DFT results

| formula | space group | theory | result |
|---|---|---|---|
| Sc2ZrNi3Al3 | Amm2 | r²SCAN | ΔE_f -0.66 eV atom⁻¹ |
| Ti2MoPd | Fm-3m | r²SCAN | absorption cross section per particle volume (C_abs/V) for a small sphere immersed in water, 400 to 700 nm 8.8 μm²/μm³; absorption cross section per particle volume (C_abs/V) for a small sphere immersed in water, 700 to 1350 nm 3.4 μm²/μm³ |
| Th2OsPt3Si4 | P-4m2 | r²SCAN | absorption cross section per particle volume (C_abs/V) for a small sphere immersed in water, 400 to 700 nm 11 μm²/μm³; absorption cross section per particle volume (C_abs/V) for a small sphere immersed in water, 700 to 1350 nm 4.8 μm²/μm³ |
| Ra2MnWO6 | Fm-3m | r2SCAN+U | first-neighbor distance r(W–O) 1.94 Å; first-neighbor distance r(Mn–O) 2.23 Å; first-neighbor distance r(Ra–O) 2.95 Å |
| KBr7 | Cmcm | r2SCAN+rVV10 | electric field gradient (EFG) V_zz at potassium nuclei -0.28 ×10²¹ V/m²; asymmetry parameter of the electric field gradient at K 0.17; magnitude of the K quadrupole coupling constant 0.406 MHz; frequency of the uppermost K NQR line 0.204 MHz |
| FeRuSb6 | C2/m | r2SCAN+rVV10 | calculated E_g^SOC 0.00 eV |
| Gd2OSeF2 | P63/m | r²SCAN | largest local spin moment inside an integration sphere 6.87 μ_B |
| ScHfAu2Ga2 | P-6m2 | r²SCAN | ω_p 3.24 eV; r.m.s. Fermi speed 3.09 ×10⁵ m/s; bulk resistivity × electron mean free path 16.8 ×10⁻¹⁶ Ω m²; minimum plasma energy ħω_p 2.90 eV; largest intraband plasma frequency 3.83 eV; ρ_0λ along the best axis 11.6 ×10⁻¹⁶ Ω m² |
| Ti4VNi3 | P4/mmm | r²SCAN | partial DOS of Ti 3d states at E_F per eV and Ti atom 1.21; partial DOS of V 3d states at E_F per eV and V atom 0.89; partial DOS of Ni 3d states at E_F per eV and Ni atom 0.69 |
| SrAlB3O7 | Cmme | r2SCAN + spin-orbit coupling | r²SCAN bandgap including SOC 6.20 eV |
| MgAs2O6 | P63/mcm | r²SCAN | first-neighbor distance r(As–O) 1.83 Å; first-neighbor distance r(Mg–O) 2.19 Å |
| Ni(NO3)2·4H2O | P-1 | r2SCAN+U+rVV10 | dE_g/dP -70.8 meV/GPa; calculated change in band gap per unit volumetric strain 2.03 eV; calculated volume deformation potential of the minimum direct band gap 1.71 eV; volume scaling exponent of the magnetic moment -0.02; bulk modulus 28.7 GPa |
| Zr5Si3 | I4/mcm | r²SCAN | absorption cross section per particle volume (C_abs/V) for a small sphere immersed in water, 400 to 700 nm 15 μm²/μm³; absorption cross section per particle volume (C_abs/V) for a small sphere immersed in water, 700 to 1350 nm 6.6 μm²/μm³ |
| BaCrPu2N4 | Cmcm | r²SCAN | μ_0M 1.10 T; spin polarisation P(E_F) 97 % |
| RbGeVTe3 | P21/m | r2SCAN+rVV10 | magnitude of the Ge quadrupole coupling constant 36.1 MHz; frequency of the uppermost Ge NQR line 6.01 MHz; electric field gradient (EFG) V_zz at vanadium nuclei 2.99 ×10²¹ V/m²; asymmetry parameter of the electric field gradient at V 0.54; magnitude of the V quadrupole coupling constant 3.76 MHz; frequency of the uppermost V NQR line 0.781 MHz |
| Ca2PuIr2 | Immm | r²SCAN | nearest-neighbour spacing d(Ir–Ir) 2.59 Å; first-neighbor distance r(Pu–Ir) 2.68 Å; first-neighbor distance r(Ca–Ir) 3.11 Å |